{"compound": "ordered NbAs₀.₅P₀.₅", "space_group": "Pc, No. 7", "method": "CHGNet 0.3.0+D3(BJ) (machine-learned potential)", "volume per atom [A^3/atom]": 16.4}
{"compound": "ordered Hf₀.₅Ti₀.₅Si", "space_group": "Pmmm, No. 47", "method": "PET-OMat-S (machine-learned potential)", "volume per atom [A^3/atom]": 16.2}
{"compound": "MgHgSeTe", "space_group": "Pmm2, No. 25", "method": "PBEsol", "volume per atom [A^3/atom]": 30.5}
{"compound": "NbMoO4", "space_group": "Cmmm", "method": "PBE", "volume per atom [A^3/atom]": 11.6}
{"compound": "IrCoSi4", "space_group": "P4/mmm", "method": "PBE", "volume per atom [A^3/atom]": 14.2}
{"compound": "Ta₃VSe₁₀", "space_group": "Cm, No. 8", "method": "MACE-MPA-0 (machine-learned potential)", "remark": "doubtful: it relaxed to a cell whose proportions differ from the given one's by over 8%", "volume per atom [A^3/atom]": 30.5}
{"compound": "PbCaHf₂O₆", "space_group": "P4/mmm, No. 123", "system": "at p = 6 GPa", "method": "PET-MAD-S 1.6 (machine-learned potential)", "volume per atom [A^3/atom]": 13.4}
{"compound": "NbP", "space_group": "I4₁md, No. 109", "system": "-3% biaxial strain parallel to (001)", "method": "r2SCAN+rVV10", "volume per atom [A^3/atom]": 15.5}
{"compound": "Cr2OSBr2", "space_group": "Pmm2", "method": "LDA", "volume per atom [A^3/atom]": 19.1}
{"compound": "Ag₃Zn₃Ge₂", "space_group": "Pmm2, No. 25", "system": "+2.4% biaxial strain parallel to (001)", "method": "r2SCAN", "volume per atom [A^3/atom]": 16.8}
{"compound": "double perovskite Cs₂AgInBr₆", "space_group": "Fm3̄m, No. 225", "method": "SevenNet-0 (machine-learned potential)", "volume per atom [A^3/atom]": 35.4}
{"compound": "SrBiSi₂", "space_group": "P4/mmm, No. 123", "system": "at p = 0.5 GPa", "method": "r2SCAN", "volume per atom [A^3/atom]": 24.3}